According to MACE-MPA-0+D3(BJ) (machine-learned potential), InAlAsSb (#25) (+1.2% uniaxial strain parallel to [001]) (remark: without LO-TO splitting) has a top zone-centre optical mode of 316 1/cm.
According to PBE+D3(BJ), W2SSe3 (P3m1) (+0.75% biaxial strain in the (0001) plane) (remark: without LO-TO splitting) has a top zone-centre optical mode of 409 1/cm.
At the DFT-HSE06 level, ScInO3 (R-3) (-1% biaxial strain in the (0001) plane) shows a computed bandgap of 4.63 eV.
According to MACE-MPA-0 (machine-learned potential), La2Ag3Au3Al4 (#38) has a lowest zone-center optical phonon frequency (negative if imaginary) of 26.81 1/cm.
According to HSE06@PBE, SnGe2N4 (#160) (sheared by +1.2% between the [1-100] and [11-20] axes) has a computed lowest direct band-gap energy E_dir of 2.135 eV.
According to DFT-r2SCAN, MoPtNiAl3 (#38) (+2.4% axial strain along [100] at fixed cross-section) has an average DOS within approximately ±0.2 eV of the Fermi level of 0.481 states/eV per atom, a strain energy E_s of 5.546 meV/atom and a tension-positive uniaxial stress of 5.645 GPa.
According to DFT-PBEsol, MnFeNi6 (#123) (-2.25% (110) biaxial strain) has a length of lattice vector a of 3.487 Å, a length of lattice vector c of 13.71 Å, a density of 9.228 g/cm³, a ⟨d_NN⟩ of 2.417 Å, a smallest first-neighbour distance of manganese of 2.417 Å and a longest Mn–neighbour distance in the first coordination sphere of 2.514 Å.
At the DFT-PBE level, W3MoO12 (#107) (+0.75% (100) biaxial strain) (remark: doubtful: the gap is so narrow that the bands may be inverted) shows a directionally averaged hole effective mass (harmonic mean) of 1.663 m0.
According to revTPSS, WSnSi (Cm) has an average DOS within approximately ±0.4 eV of the Fermi level of 0.243 states/eV per atom.
According to DFT-PBEsol, ZnCuSi2 (#31) has an atomic volume of 14.6 Å³ per atom.
At the MACE-MPA-0 (machine-learned potential) level, ZnCdGaIn3O8 (R3m) shows an atomic volume of 13.2 Å³ per atom.
According to DFT-r2SCAN, HfGeSi4N8 (#160) (-1% (10-10) biaxial strain) has a conduction-band effective mass of 0.37 m0.